Simulation summary

crystal  symmetry  system  theory  remark  defect formation enthalpy ΔHf [eV]
ZrSnS3Se  Imm2  neutral sulfur antisite on the selenium site, 24-atom supercell, elemental reference states  DFT-r2SCAN  -  -0.31
La3PbC  Pm-3m  neutral Pb vacancy, 40-atom cell, from the pure elements  PET-MAD-S 1.6 (machine-learned potential)  -  3.54
Zr2CN  P3m1  neutral missing zirconium atom (site 3 of 6), 36-atom supercell, elemental reference states  MACE-MPA-0 (machine-learned potential)  -  5.50
RuPtO4  P21/c  neutral missing oxygen atom (next to 2 Pt and 1 Ru), 24-atom supercell, elemental reference states  DFT-HSE06  doubtful: it includes the strain energy of another functional's geometry  2.81
Sr3Pd4Sb4  Pmmm  neutral palladium antisite on the antimony site (10-fold site), 33-atom supercell, elemental reference states  r2SCAN+SOC  doubtful: it includes the strain energy of another functional's geometry  1.62
TaPd9Ga2  P4/mmm  neutral missing tantalum atom, 48-atom supercell, elemental reference states  DFT-PBEsol  doubtful  3.89
Nb14WZn  P4/mmm  neutral Nb vacancy (site 3 of 5), 32-atom cell, from the pure elements  PET-MAD-S 1.6 (machine-learned potential)  -  2.13
Y6ScGaN8  P2/m  neutral Li interstitial, 32-atom cell, from the pure elements  r2SCAN+D3(BJ)-ATM  doubtful: a reported test of magnetic order or of stability may not show what is said of it  0.52
Ti2TaGe2  P4/mbm  neutral missing tantalum atom, 30-atom supercell, elemental reference states  LAK  doubtful: it includes the strain energy of another functional's geometry  2.88
CaYPt4In2  P-6m2  neutral calcium interstitial, 32-atom supercell, elemental reference states  DFT-HSE06  doubtful: it includes the strain energy of another functional's geometry  0.63
Sr3Al2MoO9  P-3m1  neutral missing oxygen atom (next to 1 Al and 1 Mo), 45-atom supercell, elemental reference states  DFT-HSE06  doubtful: it includes the strain energy of another functional's geometry  4.53
Ti3Te5  P-1  neutral missing tellurium atom (site 3 of 5), tellurium-rich, 32 atoms/cell  BEEF-vdW  doubtful: it includes the strain energy of another functional's geometry  2.65